Calculated properties

formula, symmetry, case, theory, result
NiTiCaAs2, "I-4m2, tetragonal", -, r2SCAN meta-GGA, density of states within about 0.2 eV of the Fermi level 0.196 states/eV per atom
PdNiCa2, "Fm-3m, cubic", lattice fixed to that of Ca2PtPd, WC, density of states within about 0.2 eV of the Fermi level 0.439 states/eV per atom
TaZr3CN3, "Amm2, orthorhombic", -, r2SCAN+SOC, density of states within about 0.2 eV of the Fermi level 0.303 states/eV per atom
In2AsN, P4/mmm, at 6 GPa, r2SCAN+SOC, density of states within about 0.2 eV of the Fermi level 0.372 states/eV per atom; mean Fermi velocity 5.282 10⁵ m/s
Mg3Si2, "P4/mbm, tetragonal", -, HSE06 hybrid DFT, density of states within about 0.2 eV of the Fermi level 0.232 states/eV per atom
GaNi2Cu2Zr, "Imm2, orthorhombic", "(001) biaxial strain, ε = -1%", vdW-DF, density of states within about 0.2 eV of the Fermi level 0.720 states/eV per atom
1T-PdSe2, P-3m1, at 10 GPa, r2SCAN-L, density of states within about 0.2 eV of the Fermi level 0.420 states/eV per atom; mean Fermi velocity 5.671 10⁵ m/s
PdSr, "Cmcm, orthorhombic", -, DFT (PBEsol), "density of states within about 0.2 eV of the Fermi level 0.271 states/eV per atom; mean Fermi velocity 3.391 10⁵ m/s; Drude plasma energy (mean over directions) 2.180 eV; resistivity times mean free path, ρλ (mean over directions) 49.72 10⁻¹⁶ Ω m²"
Ti3Cu2Al, P4/mmm, -, r2SCAN meta-GGA, "density of states within about 0.2 eV of the Fermi level 0.991 states/eV per atom; Drude plasma energy (mean over directions) 4.276 eV; Drude plasma energy (in the basal plane) 4.666 eV; Drude plasma energy (along c) 3.362 eV; resistivity times mean free path, ρλ (mean over directions) 9.821 10⁻¹⁶ Ω m²; resistivity times mean free path, ρλ (in the basal plane) 7.681 10⁻¹⁶ Ω m²"
AlIr2TiY, "I-4m2, tetragonal", -, optB88-vdW, density of states within about 0.2 eV of the Fermi level 0.768 states/eV per atom
AgInSn2, P4/mmm, -, r2SCAN meta-GGA, density of states within about 0.2 eV of the Fermi level 0.402 states/eV per atom; mean Fermi velocity 9.729 10⁵ m/s
ZnSn, C2/m, -, DFT (PBEsol), density of states within about 0.2 eV of the Fermi level 0.388 states/eV per atom